First-principles data

crystal & symmetry & system & method & remark & result \\
\hline
Fe$_2$TiSi & Fm-3m & n-type conduction & r2SCAN + SOC & The undoped crystal's own electrons and holes change the coefficient by 10 μV/K or more up to 10¹⁸ per cm³ at 600 K and up to 10²⁰ at 900 K, and the second set's often at heavier doping and lower temperature too. Those values, of which some even have their sign reversed, hang on the gap, and on giving electrons and holes the same relaxation time & thermopower at room temperature for a doping level of 1e+18 cm⁻³ -766 μV K⁻¹; thermopower at room temperature for a doping level of 1e+19 cm⁻³ -568 μV K⁻¹; thermopower at room temperature for a doping level of 1e+20 cm⁻³ -371 μV K⁻¹; thermopower at room temperature for a doping level of 1e+21 cm⁻³ -181 μV K⁻¹ \\
BaTiSe$_3$ & P6$_3$/mmc & n-type conduction & r2SCAN + SOC & The undoped crystal's own electrons and holes change the coefficient by 10 μV/K or more up to 10²⁰ per cm³ at 300 K, up to 10²¹ at 600 K and up to 10²¹ at 900 K, and the second set's often at heavier doping and lower temperature too. Those values, of which some even have their sign reversed, hang on the overlap, and on giving electrons and holes the same relaxation time. r2SCAN can close a real gap. HSE06 gives these bands no gap & thermopower at room temperature for a doping level of 1e+18 cm⁻³ -28 μV K⁻¹; thermopower at room temperature for a doping level of 1e+19 cm⁻³ -28 μV K⁻¹; thermopower at room temperature for a doping level of 1e+20 cm⁻³ -29 μV K⁻¹; thermopower at room temperature for a doping level of 1e+21 cm⁻³ -15 μV K⁻¹ \\
Ba$_5$As$_2$O$_2$ & Ima2 & n-type conduction & r2SCAN + SOC & - & thermopower at room temperature for a doping level of 1e+18 cm⁻³ -361 μV K⁻¹; thermopower at room temperature for a doping level of 1e+19 cm⁻³ -178 μV K⁻¹; thermopower at room temperature for a doping level of 1e+20 cm⁻³ -70 μV K⁻¹; thermopower at room temperature for a doping level of 1e+21 cm⁻³ -32 μV K⁻¹ \\
PtGeSe$_3$ & C2/m & mobile holes (h⁺) & HSE06 + SOC & - & thermopower at room temperature for a doping level of 1e+18 cm⁻³ 482 μV K⁻¹; thermopower at room temperature for a doping level of 1e+19 cm⁻³ 286 μV K⁻¹; thermopower at room temperature for a doping level of 1e+20 cm⁻³ 111 μV K⁻¹; thermopower at room temperature for a doping level of 1e+21 cm⁻³ 19 μV K⁻¹ \\
Ge$_2$SiS$_4$ & P2$_1$/c & n-type conduction & HSE06 + SOC & - & thermopower at room temperature for a doping level of 1e+18 cm⁻³ -623 μV K⁻¹; thermopower at room temperature for a doping level of 1e+19 cm⁻³ -425 μV K⁻¹; thermopower at room temperature for a doping level of 1e+20 cm⁻³ -233 μV K⁻¹; thermopower at room temperature for a doping level of 1e+21 cm⁻³ -78 μV K⁻¹ \\
Be$_4$TeO$_7$ & F-43m & n-type conduction & HSE06 + SOC & - & thermopower at room temperature for a doping level of 1e+18 cm⁻³ -353 μV K⁻¹; thermopower at room temperature for a doping level of 1e+19 cm⁻³ -168 μV K⁻¹; thermopower at room temperature for a doping level of 1e+20 cm⁻³ -48 μV K⁻¹ \\
Cd$_3$BeO$_4$ & Pmn2$_1$ & n-type conduction & HSE06 + SOC & - & thermopower at room temperature for a doping level of 1e+18 cm⁻³ -317 μV K⁻¹; thermopower at room temperature for a doping level of 1e+19 cm⁻³ -139 μV K⁻¹; thermopower at room temperature for a doping level of 1e+20 cm⁻³ -38 μV K⁻¹ \\
La$_2$MoO$_6$ & I-42m & n-type conduction & r2SCAN + SOC & - & thermopower at room temperature for a doping level of 1e+18 cm⁻³ -780 μV K⁻¹; thermopower at room temperature for a doping level of 1e+19 cm⁻³ -582 μV K⁻¹; thermopower at room temperature for a doping level of 1e+20 cm⁻³ -384 μV K⁻¹; thermopower at room temperature for a doping level of 1e+21 cm⁻³ -189 μV K⁻¹ \\
LiTaO$_3$ & Pnma & n-type conduction & HSE06 + SOC & - & thermopower at room temperature for a doping level of 1e+18 cm⁻³ -500 μV K⁻¹; thermopower at room temperature for a doping level of 1e+19 cm⁻³ -305 μV K⁻¹; thermopower at room temperature for a doping level of 1e+20 cm⁻³ -130 μV K⁻¹; thermopower at room temperature for a doping level of 1e+21 cm⁻³ -34 μV K⁻¹ \\
ThGeO$_4$ & I4$_1$/amd & mobile holes (h⁺) & r2SCAN + SOC & - & thermopower at room temperature for a doping level of 1e+18 cm⁻³ 733 μV K⁻¹; thermopower at room temperature for a doping level of 1e+19 cm⁻³ 535 μV K⁻¹; thermopower at room temperature for a doping level of 1e+20 cm⁻³ 339 μV K⁻¹; thermopower at room temperature for a doping level of 1e+21 cm⁻³ 156 μV K⁻¹ \\
Ba$_3$SiO$_5$ & I4/mcm & n-type conduction & r2SCAN + SOC & - & thermopower at room temperature for a doping level of 1e+18 cm⁻³ -662 μV K⁻¹; thermopower at room temperature for a doping level of 1e+19 cm⁻³ -464 μV K⁻¹; thermopower at room temperature for a doping level of 1e+20 cm⁻³ -272 μV K⁻¹; thermopower at room temperature for a doping level of 1e+21 cm⁻³ -97 μV K⁻¹ \\
Sr$_2$ZnGe$_2$O$_7$ melilite & - & mobile holes (h⁺) & HSE06 + SOC & The holes are so heavy that they may hop rather than move in bands, which the calculation assumes & thermopower at room temperature for a doping level of 1e+18 cm⁻³ 747 μV K⁻¹; thermopower at room temperature for a doping level of 1e+19 cm⁻³ 548 μV K⁻¹; thermopower at room temperature for a doping level of 1e+20 cm⁻³ 351 μV K⁻¹; thermopower at room temperature for a doping level of 1e+21 cm⁻³ 164 μV K⁻¹ \\